Computed values

compound	space group	method	energy relative to the composition-weighted average of Sn$_3$Ge$_2$ and Sn$_3$Si$_2$ in their R3m forms [meV/atom]
rhombohedral Sn$_3$SiGe	R3m	optB88-vdW	4.628